PBEsol on HSE06 geometries run on cubic Y2O3, Zn_{Y} defect, charge -2, spin 1/2, on the Y site with 6 O at a mean 2.28 Å, about C1 symmetry, nucleus: Y with 6 O at 2.25 to 2.35 Å, 3.17 Å from the atom with the most spin (remark: this charge is never the stable one; the isotropic part lacks core polarization) finished: isotropic ⁸⁹Y hyperfine coupling a = -21.5 MHz, axial ⁸⁹Y hyperfine coupling b (A∥ = a + 2b) = -1.97 MHz